First-principles data

amorphous Ga-Zn-O with Ga:Zn = 2:1, O atom (bonded to 1 Ga and 2 Zn; 3.07 Å from the defect) at an O vacancy (charge 0; the missing O was bonded to 2 Ga and 1 Zn; nearest metals Ga at 1.5 Å, Ga at 1.6 Å, Zn at 1.6 Å, Zn at 3.7 Å and Ga at 3.8 Å) / HSE06 on r2SCAN geometries (remark: such values missed their lab check; a learned potential made the glass; the sign means little, as η is near 1) / quadrupole coupling C_Q of ¹⁷O: 3.87 MHz
amorphous In-Ga-Zn-O (In:Ga:Zn = 1:2:1), O atom (bonded to 1 In, 1 Ga and 1 Zn; 2.78 Å from the defect) at interstitial H (charge -1; as H on metal; nearest metals Ga at 1.6 Å, Zn at 2.6 Å, Ga at 2.8 Å, Zn at 2.9 Å and In at 3.0 Å) / DFT (r2SCAN) (remark: such values missed their lab check; a learned potential made the glass; usually not the lowest form at this charge; includes a lasting rearrangement of the glass) / quadrupole coupling C_Q of ¹⁷O: 5.21 MHz / field-gradient asymmetry η: 0.33